DFT results

Ge<sub>2</sub>BiSbS<sub>5</sub> in Cm, monoclinic, constrained to the Ge<sub>2</sub>BiSbSe<sub>5</sub> lattice | HSE06 | calculated energy gap 0.93 eV
ZrMnCoGe in F-43m, cubic | B3LYP+SOC | calculated energy gap 1.41 eV
Li2Ga2Se3Te in C2 | SCAN0 | calculated energy gap 3.79 eV
RbAlPH in P6<sub>3</sub>mc, hexagonal, biaxial ε<sub>∥</sub> = -1.5%, (0001) plane | B3LYP+SOC | calculated energy gap 3.41 eV